Calculated properties

| crystal | symmetry | system | theory | remark | result |
|---|---|---|---|---|---|
| cubic copper(I) oxide (Cu2O) | Pn-3m | H_i, charge +1, Cs symmetry, local vibrational mode: the highest of 6 found about its light atoms, mainly a stretch of O-H | r2SCAN | the structure may be metastable in r2SCAN | harm. freq. 3429 cm-1; harmonic frequency with the defect's H replaced by D 2498 cm-1; harmonic wavenumber after ¹⁶O → ¹⁸O isotopic substitution of one oxygen atom 0.98 Å from the defect's hydrogen 3418 cm-1 |
| W(110) (clean surface) | - | C atom (in C4H10O2P; bonded to 2 H, C and P) of reacted BuPO3H2 (split into C4H10O2P (on W) and OH (on W)), coverage 0.67 per nm² | RPBE ΔSCF on r²SCAN+rVV10 geometries | not checked against measurements; other products may be lower | core-level C 1s binding-energy shift (relative to C bonded to 2 H, C and P in gaseous BuPO3H2, after adding the adsorbate-free surface's work function) -1.26 eV |
| hydroxylated (-111) surface of monoclinic HfO2 (2.3 terminal OH/nm², 2.3 bridging OH/nm², 2.3 H2O/nm²) | - | surface O atom (bonded to H and Hf, and to Mo of the adsorbate; accepting an H bond from O; level with the adsorbate-free surface's top heavy atom) beside intact adsorbed MoO2Cl2, coverage 0.76 per nm² | PBEsol ΔSCF on r²SCAN+rVV10 geometries | its lab check passed, but had no case like this; a bond of the surface opens | O 1s binding energy (referenced to the vacuum level of the adsorbate-free surface, calibrated to one measured line) 536.50 eV; ΔE_B(O 1s) relative to the substrate line 1.62 eV |
| magnesium-doped zinc blende ZnS, 33.3 at.% on the cation sublattice | - | stress-free, one quasi-random Zn32Mg16S48 cell | PBEsol | not checked against measurements | lattice constant a 5.454 angstrom |
| amorphous indium gallium zinc oxide with an atomic ratio of In:Ga:Zn = 1:4:1 | - | In atom (neighbours O at 2.06, 2.12 and 2.28 Å; nearest metal Ga at 2.80 Å; 1.72 Å from the defect) at an O vacancy with one H 3.0 Å away (charge 0; as a hydroxyl; the missing O was bonded to 1 In and 2 Ga; the metals nearest to the vacant site are Ga at 1.4 Å, In at 1.7 Å, Ga at 1.7 Å, Ga at 3.3 Å and Ga at 3.4 Å) | r2SCAN | a learned potential made the glass; it may ionize in a larger cell | s-projected atomic spin population (PAW sphere) 0.115 electrons; p-electron spin moment of the atom within its PAW sphere 0.039 electrons; d-projected spin population within the atomic PAW sphere -0.001 electrons |
| Ge–Ge bond scission by OH⁻ in water for the germanium model cluster GeH2(GeH3)–GeH3 | - | 6 further explicit waters, etchant at 1 mol/L, direct path with no adduct | LC-ωPBE-D3(BJ)/SMD//B3LYP-D4 | this method missed its lab check; the change with temperature is unreliable; ωB97M-V's barriers for Ge and SiGe are far above those from measured etch rates | log10 of the pseudo-first-order Eyring rate constant per bond in s⁻¹ at 80 °C and 1 mol/L etchant -5.9 |
| bare Al(111) | - | etch step CF4(g) → CF2 (on 1 Al) + 2 F (each on 1 Al) (CF4 breaking its C-F bond), 1.10 nm² cell | r²SCAN+rVV10 | not checked against measurements | energy of adsorption before the reaction step (negative if bound) -0.16 eV; energy of reaction, separated reactants to product -1.81 eV |
| bare α-quartz SiO2(0001), closed by siloxane bridges | - | Cl atom (in Cl3Hf; bonded to Hf; Cl-Hf 2.37 Å) of the adsorbed product of the step HfCl4 → HfCl3* + Cl*, coverage 0.70 per nm² | r²SCAN on r²SCAN+rVV10 geometries | the product may have lower forms | ground-state QTAIM charge of Cl -0.63 e; Cl Bader charge (core-hole state, incl. hole charge) 0.09 e; core-hole-induced increase in the adsorbate's Bader electron count (overestimates CT) 0.15 |
| TiN | Fm-3m | Bi on Ti's site | PBEsol on r²SCAN geometries | not checked against measurements | solution energy of Bi relative to bulk Bi and bulk Ti 9.62 eV |
| cubic Mo3Al | Pm-3n | Re diffusing by the vacancy mechanism, on Mo's site, paired with a vacancy of Mo | r2SCAN | - | Bader charge of Re in the lowest-energy configuration -1.75 e; μ(Re) in the lowest-energy state 0 μB; ground-state relaxation volume -5.5 Å³; shortest Re–Mo interatomic distance in the most stable configuration 2.48 angstrom; shortest Re–Al interatomic distance in the most stable configuration 2.72 angstrom |
| amorphous In-Ga oxide (In:Ga = 2:1) | - | In atom (bonded to 6 O; 2.64 Å from the defect) at interstitial H (charge -1; as a hydroxyl; nearest metals In at 2.4 Å, Ga at 2.4 Å, In at 2.6 Å, In at 2.6 Å and In at 3.1 Å) | LAK on r²SCAN geometries | such values missed their lab check, which had only other elements; a learned potential made the glass; metals trap two of the electrons, and in HSE06 such forms are almost never as stable as charge +1; includes a lasting rearrangement of the glass | nuclear quadrupole interaction constant C_Q(¹¹⁵In) 264 MHz |
| amorphous Ga-Zn-O with Ga:Zn = 5:1 | - | O atom (bonded to 3 Ga; 3.51 Å from the defect) at interstitial H (charge -1; as a hydroxyl; nearest metals Ga at 2.5 Å, Zn at 2.5 Å, Ga at 2.6 Å, Ga at 2.7 Å and Ga at 2.9 Å) | HSE06 on r²SCAN geometries | such values missed their lab check; a learned potential made the glass; metals trap two of the electrons | C_Q (e²qQ/h) of ¹⁷O 5.32 MHz |
| hexagonal La2O3 | P-3m1 | N on O's site next to interstitial H, charge +1, spin 1/2, on the O site with 6 La at a mean 2.73 Å, about C1 symmetry, nucleus: La with 6 O at 2.28 to 2.69 Å, 1 H at 2.52 Å and 1 N at 2.91 Å, 2.91 Å from the atom with the most spin | DD-PBE0 on HSE06 geometries | this charge is never the stable one; the isotropic part lacks core polarization | isotropic part of the ¹³⁹La hyperfine tensor 1.86 MHz; anisotropic ¹³⁹La hyperfine coupling constant b (A∥ = a + 2b) 11.4 MHz |
| gas-phase protolysis WH2Cp2 + CH3CH2OH → WH(CH3CH2O)Cp2 + H2 | - | - | PBE0-D3(BJ)//ωB97X-D3(BJ) | the same calculation in ωB97M-V missed its lab check on transition metals' reaction enthalpies | enthalpy of reaction at 298 K 19.4 kJ mol⁻¹ |
| gaseous MoMe | - | name: methylmolybdenum | binary-encounter-Bethe (BEB) theory on G0W0 levels//ωB97X-D3(BJ) | not checked against measurements | total EI cross section (50 eV) 10.8 Å²; total EI cross section (70 eV) 10.9 Å²; total EI cross section (100 eV) 10.3 Å²; total EI cross section (200 eV) 7.89 Å²; total EI cross section (500 eV) 4.53 Å²; total EI cross section (1000 eV) 2.72 Å² |
| gaseous CrOCl4 | - | name: tetrachlorooxochromium | CCSD(T)//ωB97X-D3(BJ) | not checked against measurements; spin-contaminated | adiabatic IE with rearrangement upon ionization 9.49 eV; vertical electron affinity (VEA) 4.09 eV; anion VDE 5.64 eV |